Calculated properties

crystal & symmetry & method & calculated electronic band gap [eV] \\
\hline
monoclinic MgCd3Te2SSe & No. 6 & r2SCANh+SOC & 1.83 \\